Calculated properties

RPBE//r2SCAN+rVV10 run on 3C-SiC(001)-2×1, otherwise covered with H, reaction Cl* + H* → HCl(g) (recombinative desorption) at the two atoms of one dimer (Si-Cl and Si-H), in-plane supercell area 1.52 nm² (remark: r2SCAN+rVV10 missed its lab check on barriers; no saddle was found) finished: energy barrier = 3.16 eV
HSE run on wurtzite AlN (space group P63mc), Sr_Al defect, charge +1, spin 1, about Cs symmetry, nucleus: Sr with 5 N at 2.28 to 2.90 Å, part of the defect, 2.3 Å from the atom with the most spin finished: f-projected spin magnetization within the atom's PAW sphere = 0.010 electrons
PBEsol on HSE06 geometries run on diamond-cubic Ge (space group Fd-3m), interstitial Co, at the measured lattice, charge +1, spin 1, about Td symmetry finished: total cobalt spin population = 1.49 electrons, total germanium spin population = 0.51 electrons
r²SCAN run on added Co atom in a-Y2O3, charge state q = -1, lowest-energy site per supercell, averaged over supercells (remark: a learned potential made the glass; charge or spin leaves the guest in some cells) finished: Co Bader charge = -0.32 e, total magnetic moment = 2 μ_B
HSE run on α-quartz SiO2 (space group P3221), S_O–Mg_Si pair, lowest-energy configuration for each charge state (remark: not checked against measurements) finished: lowest eigenvalue of the elastic dipole tensor in charge state 0 (positive for lattice expansion) = -9.7 eV, P_2 (q = 0), elastic dipole tensor eigenvalue with P_1 ≤ P_2 ≤ P_3 (positive for expansion) = 2.8 eV, elastic dipole tensor, max. principal value (q = 0, > 0 for expansion) = 12.5 eV
HISS run on interstitial hydrogen in amorphous indium tantalum oxide (In:Ta = 5:1) (remark: a learned potential made the glass; not checked against measurements; single trapped electrons weren't searched, and may be lower in hybrids; some of its traps are shallow in r2SCAN, and may ionise in a larger cell) finished: SD of the (+1/-1) CTL over sites = 0.28 eV, σ of ε(+1/-1) over sites, after any downhill hop at each charge = 0.26 eV
r2SCAN+rVV10 with HSE06 band edges run on MgZnSe2 (space group P-4m2), interstitial Mn, an ordered alloy, with the pure elements as reservoirs (remark: a lower state may be missing; not checked against measurements) finished: formation energy for E_F in the middle of the band gap = 0.78 eV, stable charge state q at midgap E_F = 2 e
HISS run on interstitial hydrogen in amorphous tin zinc oxide (Sn:Zn = 1:2), 154-atom supercell, sample 2, E_F at the CBM, referenced to ½H2 (remark: a learned potential made the glass; not checked against measurements; corrected for the glass's own relaxation) finished: formation energy at the most stable site in charge state +1 = -1.23 eV
DD-r2SCAN run on HfZrO4 (space group Pc), La on Hf's site, net spin 2 μB at charge +1 and 1 μB at charge 0 (remark: the same atoms are lower as another defect; such values missed their lab check) finished: vertical transition energy for radiative electron capture, initial charge state +1 = 3.92 eV
harmonic transition-state theory on optB88-vdW//rev-vdW-DF2 run on dissociation of SiH2Cl2* into SiHCl2* and H* on the Si-terminated C54 TiSi2(111) surface precovered with 15.4 F atoms/nm², slab cell with a surface area of 1.36 nm² (remark: the same calculation in rev-vdW-DF2 missed its lab check on clean surfaces' barriers; the surface itself rearranges; the layer rearranges into a lower form than its reference; the layer has a lower arrangement that the search missed; counts from the reactant's rearranged layer; may include a further rebuilding of the surface; may be too fast, as any rise to the separated fragments isn't counted) finished: log10 k_f(200 °C) in s⁻¹ = -3.5, log10 k_f(300 °C) in s⁻¹ = -0.8, log10 k_f(400 °C) in s⁻¹ = 1.1
HSE06-D3(BJ)//r2SCAN+rVV10 run on amorphous Si3N4 with 4.3 × 10¹⁴ F/cm² and 4.3 × 10¹⁴ NH/cm², etch step (*N)SiF3 + CHF3(g) → *N(CHF2) + SiF4(g) (CHF3 breaking the last Si-N back bond; once the site has reacted with 2 HF), scission of the 1.67 Å bond at the Si with starting bonds Si-F 1.57, 1.58, 1.58 Å and Si-N 1.67 Å, in-plane cell area 1.16 nm² (remark: its edge-sharing tetrahedra may be unusually reactive; one patch of a glass that a learned potential made; one site of one small amorphous model; the surface is metastable, as it has a lower form) finished: calculated HOMO–LUMO gap of the thin slab after the step (including surface states, any gaseous product removed) = 5.07 eV, highest occupied energy level of the slab relative to vacuum after the reaction step and removal of any gaseous product = -6.67 eV, lowest unoccupied energy level of the slab relative to vacuum after the reaction step and removal of any gaseous product = -1.60 eV
HISS run on O vacancy with added NH near the a-Al2O3/a-SiO2 interface, 0.6 angstroms inside the Al2O3 (amorphous) from interface 1 (remark: one site in one model; a lower structure may be missing; not checked against measurements) finished: free-radical NH binding energy (positive for binding), total charge +2 unchanged = 1.91 eV, binding energy of NH relative to the isolated radical (Fermi energy at the a-Al2O3 valence-band maximum, positive if favourable) = 1.91 eV, binding energy relative to an isolated NH radical (positive if bound) with the Fermi level at midgap of amorphous Al2O3 = 5.90 eV
r²SCAN run on amorphous indium zinc oxide with an atomic In:Zn ratio of 1:2, O atom (bonded to 2 In and 2 Zn at 1.94 to 2.49 Å), defect-free quenched configuration #3 (remark: such values missed their lab check; a learned potential made the glass; the sign means little, as η is near 1) finished: ¹⁷O quadrupolar coupling constant C_Q = 1.34 MHz, electric field gradient asymmetry parameter = 0.96
GGA-PBEsol run on hafnium at the Σ5 (210)[001] symmetric tilt grain boundary in fcc rhodium, areal solute density 1/0.81 nm⁻² (remark: only its sign in r2SCAN was checked against measurements) finished: Rice-Wang change in cleavage work per impurity atom (negative when embrittling), impurity at its minimum-energy site on either cleaved surface = 0.24 eV
HSE06 ΔSCF on r2SCAN+rVV10 geometries run on fluorinated monoclinic HfO2(001), with 7.6 bridging F per nm², F atom (bonded to Hf of the surface) of reacted SiF4 (split into F3Si (on Hf and O) and F (on Hf)), coverage 0.95 per nm² (remark: its lab check passed, but had no case like this; one of several forms of this termination; the surface is metastable, as it has a lower form; other products may be lower) finished: binding energy E_b of the fluorine 1s level with respect to the vacuum level of the surface without adsorbates (calibrated to one measured line) = 689.85 eV
rev-vdW-DF2 on r2SCAN+rVV10 geometries run on single O2 molecule on free-standing monolayer hexagonal BN with a ten-atom hole made of two fused rings, each of the 8 atoms at its rim capped by one H, inequivalent top and bottom sides of the relaxed defect, top assigned to one of them by convention (remark: r2SCAN+rVV10 missed its lab check on the few such cases measured; bonds of the sheet break open; the molecule pulls one of the sheet's atoms from its place; one such state, which may not be the lowest) finished: energy relative to the free gas when chemisorbed = -2.13 eV
optB88-vdW//rev-vdW-DF2 run on the reaction CH2CH* → CH2* + CH* on Hf/N-terminated HfN(100) (remark: not checked against measurements) finished: reaction energy E_rxn, non-interacting separate adsorbates = 1.18 eV
HSE06 on r2SCAN geometries run on amorphous In-Ga-Zn oxide (In:Ga:Zn = 2:1:3), O atom (bonded to 3 Zn; to 4 Zn without the defect; 3.65 Å from the defect) at an O vacancy (charge +2; the missing O was bonded to 1 In, 1 Ga and 2 Zn; nearest metals Zn at 2.2 Å, Ga at 2.3 Å, Zn at 2.4 Å, In at 2.6 Å and Zn at 3.4 Å) (remark: such values missed their lab check; a learned potential made the glass) finished: ¹⁷O quadrupolar coupling constant C_Q = 2.13 MHz
r²SCAN run on amorphous indium zinc oxide with an atomic In:Zn ratio of 2:1, In atom (bonded to 5 O; 3.75 Å from the defect) at an O vacancy with one H 2.5 Å away (charge -1; as H on metal; the missing O was bonded to 4 In; the metals nearest to the vacant site are In at 1.6 Å, In at 1.9 Å, In at 2.4 Å, In at 2.6 Å and Zn at 3.6 Å) (remark: such values missed their lab check, which had only other elements; a learned potential made the glass; it may ionize in a larger cell; metals trap two of the electrons, and in HSE06 such forms are almost never as stable as charge +1; the sign means little, as η is near 1) finished: C_Q(¹¹⁵In) = 162 MHz, electric field gradient asymmetry parameter = 0.90
HSE run on β-Ga2O3, Zn_Ga–F_O pair, charge +1, spin 1/2, on the Ga site with 4 O at a mean 1.84 Å and the O site with 3 Ga at a mean 1.91 Å, about C1 symmetry, nucleus: Zn with 3 O at 1.86 to 1.96 Å and 1 F at 2.02 Å, part of the defect, 1.96 Å from the atom with the most spin (remark: the sign means little, as η is near 1) finished: ⁶⁷Zn quadrupolar coupling constant C_Q = 31.7 MHz, asymmetry parameter η = 0.94
r2SCAN+rVV10 on rescaled PBEsol geometries run on Co (space group Fm-3m), B step (close-packed, with a triangular microfacet) on the (111) surface, non-reconstructed (221) vicinal slab, 1 ML step height, 7.1 Å terrace width (remark: such dipoles came out smaller than the few measured ones) finished: dipole moment per step-edge period μ_step (positive for a work function decrease) = 0.211 D
r²SCAN run on alpha-GaN, N_i–As_N pair, overall spin moment 1 μB when the defect charge is +2, 0 μB when it is +1 (remark: it has rearranged away from the named sites; one charge is never the lowest (negative U); the pair isn't bound at some charges; such values missed their lab check) finished: structural relaxation energy of the q = +2 state from the atomic positions of the q = +1 state = 0.55 eV, Huang–Rhys factor for lattice relaxation after the charge-state change +1 → +2, evaluated in charge state +2 = 15, effective harmonic phonon energy of the q = +2 potential energy curve in the +2/+1 configuration coordinate diagram = 31 meV, structural relaxation energy of the q = +1 state from the atomic positions of the q = +2 state = 0.62 eV, Huang–Rhys factor for lattice relaxation after the charge-state change +2 → +1, evaluated in charge state +1 = 16, effective harmonic phonon energy of the q = +1 potential energy curve in the +2/+1 configuration coordinate diagram = 33 meV
r²SCAN run on AlAs (space group F-43m), interstitial Zn at the Al core of the 30° Shockley partial, Burgers vector 1/6⟨112⟩, line along ⟨110⟩, glide plane (111), core structure: glide set, with its core atoms paired along the line, one defect per 16.1 Å of line (remark: not checked against measurements) finished: (+2/0) transition level above the bulk valence band maximum for the defect in bulk material = 1.06 eV
ωB97M-V/SMD//B3LYP-D4 run on aqueous-phase oxidation of the Ge-Ge bond of Ge(GeH3)(SiH3)(OH)-GeH3 (SiGe cluster model) by PAA, concerted oxidation with 3 additional explicit waters, etchant concentration 1 mol L⁻¹ (remark: this method missed its lab check) finished: electronic energy of the transition state relative to the separated reactants (2 Ge-O bonds form, Ge-Ge breaks, O-O breaks and H transfer) = 59.2 kJ/mol